Computed values

Formula & System & Functional & Remark & Result \\
\hline
OH-terminated amorphous HfO2 (6.7 OH nm⁻²) & reaction O-H* + Hf(MeCp)2Me(OMe) → O-Hf(MeCp)2Me* + MeOH (Hf(MeCp)2Me(OMe) = methoxo(methyl)bis(methylcyclopentadienyl)hafnium) at a full inhibitor layer of butanethiol (bound by BuSH + OH* → C4H9S* + H2O; 3.3 per nm²), less one molecule per cell,, simulation cell cross-section 1.19 nm² & r²SCAN+rVV10 & one patch of a glass that a learned potential made & Bader net atomic charge of the reacting H at the saddle point 0.63 e; Bader net atomic charge of the reacting Hf at the saddle point 2.31 e \\
SiO2(101) surface (α-cristobalite) bearing 4.9 OH/nm² as single silanols & reaction O-H* + SiMe3(OMe) → O-SiMe3* + MeOH (first ligand exchange), periodic surface cell, 1.63 nm² & r²SCAN+rVV10 & - & Bader net atomic charge on the reacting H atom, transition state 0.67 e; Bader net atomic charge on the reacting Si atom, transition state 3.02 e \\
NH2/NH-terminated amorphous Si3N4 (4.3 NH2/nm², 4.3 NH/nm²) & reaction N-H* + Ta(NtBu)(NMe2)3 → N-Ta(NHtBu)(NMe2)3* (Ta(NtBu)(NMe2)3 = (tert-butylimido)tris(dimethylamido)tantalum), simulation cell cross-section 1.16 nm² & r²SCAN+rVV10 & one patch of a glass that a learned potential made; the slab has a lower form & Bader net atomic charge of the reacting H at the saddle point 0.48 e; Bader net atomic charge of the reacting Ta at the saddle point 2.59 e \\